r2SCAN gives Fe2VSi in Fm-3m a density of 7.10 g/cm^3, an energy relative to competing phases of -20 meV atom⁻¹, an atomisation energy per atom of 5.03 eV/atom and a N(E_F) of 0.36 per eV per atom.
r²SCAN+rVV10 predicts that triclinic RhSiSb in P1 has a density of 7.35 g/cm^3, an energy relative to competing phases of 116 meV atom⁻¹, an atomisation energy per atom of 4.94 eV/atom and a N(E_F) of 0.39 per eV per atom.
r2SCAN predicts that orthorhombic Pd2HfO6 (palladium hafnium oxide) in Pmn21 has a density of 8.05 g/cm^3, an energy relative to competing phases of 30 meV atom⁻¹ and an atomisation energy per atom of 5.05 eV/atom.
r2SCAN gives HfTa2Sn3 in C2/m a density of 11.80 g/cm^3, an energy relative to competing phases of -14 meV atom⁻¹ and a N(E_F) of 0.22 per eV per atom.
r2SCAN gives MgAl2O4 in P21 a density of 2.73 g/cm^3 and an atomisation energy per atom of 5.93 eV/atom. In the lab, MgAl2O4 (Fd-3m) shows a cohesive energy of 6.101 eV per atom. In the lab, MgAl2O4 (spinel, Fd-3m) shows a density of 3.58 g/cm³.
r2SCAN predicts that hexagonal Sc2Mn3Si (scandium manganese silicide) in P63/mmc has a density of 4.86 g/cm^3, an energy relative to competing phases of 39 meV atom⁻¹, an atomisation energy per atom of 4.11 eV/atom and a N(E_F) of 0.73 per eV per atom.
r²SCAN+U+rVV10 gives triclinic Bi2AlO5 (bismuth aluminum oxide) in P1 (no spin) a density of 8.41 g/cm^3.
r2SCAN predicts that tetragonal Ba5Zr2P3 (barium zirconium phosphide) in P4/mmm has a density of 4.20 g/cm^3, an energy relative to competing phases of 328 meV atom⁻¹, an atomisation energy per atom of 3.83 eV/atom and a N(E_F) of 0.84 per eV per atom.
r2SCAN predicts that orthorhombic B6As in Cmcm has a density of 3.58 g/cm^3, an energy relative to competing phases of 15 meV atom⁻¹ and an atomisation energy per atom of 5.91 eV/atom. When B6As (boron carbide type, rhombohedral, R-3m) is measured, the density is 3.583 g/cm³ (300 K, X-ray).
r2SCAN predicts that monoclinic Cr2MoO7 (chromium molybdenum oxide) in Cm has a density of 4.37 g/cm^3, an energy relative to competing phases of 121 meV atom⁻¹, an atomisation energy per atom of 5.27 eV/atom and a N(E_F) of 0.18 per eV per atom.
r2SCAN gives tetragonal VH2 (vanadium hydride) in I4/mmm a density of 4.44 g/cm^3, an energy relative to competing phases of -96 meV atom⁻¹, an atomisation energy per atom of 3.40 eV/atom and a N(E_F) of 0.41 per eV per atom. In the lab, VH2 (Fm-3m) shows a density of 4.51 g/cm³ and a cohesive energy of 3.42 eV per atom.
r²SCAN+U predicts that triclinic CaFe2(CO3)4 in P-1 has a density of 3.08 g/cm^3.
r2SCAN gives SrCoMnN2 in C2 a density of 5.52 g/cm^3, an energy relative to competing phases of 119 meV atom⁻¹ and an atomisation energy per atom of 4.42 eV/atom.
r2SCAN gives tetragonal ScInN2 (scandium indium nitride) in P-4m2 a density of 5.20 g/cm^3, an energy relative to competing phases of 180 meV atom⁻¹ and an atomisation energy per atom of 4.96 eV/atom.
HSE06+D3 gives trigonal CoGa2VTe6 (cobalt gallium vanadium telluride) in P3m1 a density of 6.24 g/cm^3.
r2SCAN gives AlOF in Pmn21 a density of 3.67 g/cm^3, an energy relative to competing phases of 89 meV atom⁻¹ and an atomisation energy per atom of 5.91 eV/atom.
r2SCAN predicts that Cu2ScAlCr8S16 in P-4m2 has a density of 3.74 g/cm^3, an energy relative to competing phases of 9 meV atom⁻¹ and an atomisation energy per atom of 4.35 eV/atom.
r2SCAN predicts that monoclinic BaW2O7 (barium tungsten oxide) in P21/c has a density of 7.16 g/cm^3, an energy relative to competing phases of 31 meV atom⁻¹ and an atomisation energy per atom of 6.41 eV/atom.
r2SCAN predicts that monoclinic FeHf2ZrN5 (iron hafnium zirconium nitride) in C2/m has a density of 8.32 g/cm^3, an energy relative to competing phases of 60 meV atom⁻¹ and an atomisation energy per atom of 6.64 eV/atom.
r2SCAN gives tetragonal intermetallic Co4Rh5Be3 in P4/mmm a density of 9.44 g/cm^3, an energy relative to competing phases of 15 meV atom⁻¹, an atomisation energy per atom of 5.10 eV/atom and a N(E_F) of 0.63 per eV per atom.
r²SCAN+rVV10 gives trigonal Ni2CuC2 (nickel copper carbide) in P-3m1 a density of 6.55 g/cm^3, an energy relative to competing phases of 118 meV atom⁻¹, an atomisation energy per atom of 5.76 eV/atom and a N(E_F) of 0.55 per eV per atom.
r2SCAN predicts that orthorhombic LaPtC2 (lanthanum platinum carbide) in Amm2 has a density of 9.51 g/cm^3, an energy relative to competing phases of 278 meV atom⁻¹, an atomisation energy per atom of 6.57 eV/atom and a N(E_F) of 0.37 per eV per atom.
r2SCAN predicts that orthorhombic Co3B2 (cobalt boride) in Pnnm has a density of 7.92 g/cm^3, an energy relative to competing phases of 53 meV atom⁻¹, an atomisation energy per atom of 5.49 eV/atom and a N(E_F) of 0.31 per eV per atom.
r2SCAN predicts that orthorhombic intermetallic YCo4Al in Cccm has a density of 6.70 g/cm^3, an atomisation energy per atom of 4.65 eV/atom and a N(E_F) of 0.748 per eV per atom.
r²SCAN+U+rVV10 predicts that Co2Sb2O5 in P41212 has a density of 6.15 g/cm^3 and an energy relative to competing phases of 76 meV atom⁻¹.
r2SCAN gives tetragonal intermetallic VCu2Zn in P4/mmm a density of 8.10 g/cm^3, an energy relative to competing phases of 10 meV atom⁻¹, an atomisation energy per atom of 3.54 eV/atom and a N(E_F) of 0.44 per eV per atom.
r2SCAN predicts that orthorhombic ScAlO3 (scandium aluminum oxide) in Cmcm has a density of 4.38 g/cm^3, an energy relative to competing phases of 74 meV atom⁻¹ and an atomisation energy per atom of 6.74 eV/atom. In the lab, ScAlO3 (perovskite, Pnma) shows a density of 4.28 g/cm³.
r²SCAN+rVV10 predicts that orthorhombic RuIr2O7 (ruthenium iridium oxide) in Immm has a density of 8.67 g/cm^3, an energy relative to competing phases of 93 meV atom⁻¹, an atomisation energy per atom of 5.07 eV/atom and a N(E_F) of 0.35 per eV per atom.
r²SCAN+U gives rhombohedral MoBO3 in R-3c a density of 5.06 g/cm^3.
r2SCAN predicts that monoclinic Ca2TiReO6 (calcium titanium rhenium oxide) in P21/c has a density of 5.95 g/cm^3, an energy relative to competing phases of 18 meV atom⁻¹ and an atomisation energy per atom of 6.23 eV/atom.
r2SCAN gives tetragonal intermetallic RhPtZn2 in P4/mmm a density of 13.04 g/cm^3, an energy relative to competing phases of 18 meV atom⁻¹, an atomisation energy per atom of 4.08 eV/atom and a N(E_F) of 0.25 per eV per atom.
r²SCAN+U+rVV10 predicts that Ni2SnO5 in C2/c has a density of 6.48 g/cm^3, an energy relative to competing phases of 57 meV atom⁻¹ and a N(E_F) of 0.18 per eV per atom.